crystal & system & functional & remark & Arrhenius activation energy of the reaction from the adsorbed state (250 °C) [eV] & log10 of the prefactor of the reaction from the adsorbed state in s⁻¹ (250 °C) & log10 of the rate constant of the reaction from the adsorbed state in s⁻¹ (250 °C) & log10 of the reverse rate constant in s⁻¹ (250 °C) & log10 of the reaction probability per collision (250 °C) \\
\hline
non-crystalline HfO$_{2}$ with 6.7 surface OH groups per square nanometer & reaction O-H* + ZnEt2 → O-ZnEt* + C2H6 (ZnEt2 = diethylzinc) at a full inhibitor layer of (dimethylamino)trimethylsilane (bound by SiMe3(NMe2) + H* → SiC3H9* + C2H7N; 2.5 per nm²), cell footprint 1.19 nm², gas pressure set to 10 Pa & transition-state theory on r2SCAN+rVV10 & not checked against measurements; one patch of a glass that a learned potential made; with estimated vibrations & 0.44 & 11.0 & 6.8 & -4.2 & -5.0 \\